Sc3In2N5 in C2/m, (100) surface, 18.4 Å film | r2SCAN | surface energy γ: 2.6 J m-2
β-GaCo, (110) surface plane, 8.1 Å film | MS2 (remark: doubtful: it includes the strain energy of another functional's geometry) | surface energy γ: 1.9 J m-2
Pb3SSeTe in P3m1, (11-20) surface plane, 6.5 Å film | PET-OMAD-S (machine-learned potential) | surface energy γ: 0.5 J m-2
zinc-blende InP in F-43m, (110) surface, 8.3 Å film | MACE-MPA-0 (machine-learned potential) | surface energy γ: 0.6 J m-2 [lab value: surface energy = 0.86 J/m² ((110) face, fracture surface energy)]
ZrMgSb2 in R-3m, (11-20) surface plane, 8.1 Å film | PET-MAD-S 1.6 (machine-learned potential) | surface energy γ: 0.8 J m-2
SnPb4Se5 in I4/mmm, (110) surface plane, 9.1 Å film | PET-MAD-S 1.6 (machine-learned potential) | surface energy γ: 0.3 J m-2
alpha-Ti in P6_3/mmc, (0001) surface plane, 7.0 Å film | MEAM (force field) | surface energy γ: 2.1 J m-2 [lab value: Ti (P63/mmc): mean surface energy = 1.7 J/m²]
ScAgGe in P-62m, (10-10) surface, 9.8 Å film | rev-vdW-DF2 (remark: doubtful: it includes the strain energy of another functional's geometry) | surface energy γ: 1.6 J m-2
IrO2 in P4_2/mnm, (100) surface plane, 9.1 Å film | r2SCAN+D3(BJ) | surface energy γ: 2.6 J m-2
CuZnS2 in P3m1, (11-20) surface, 7.5 Å film | PET-MAD-S 1.6 (machine-learned potential) | surface energy γ: 0.5 J m-2
WSiGe in Pmmn, (010) surface, 8.1 Å film | revPBE (remark: doubtful: it includes the strain energy of another functional's geometry) | surface energy γ: 1.7 J m-2
AgAu2 in P-3m1, (0001) surface plane, 14.1 Å film | EAM (force field) | surface energy γ: 1.1 J m-2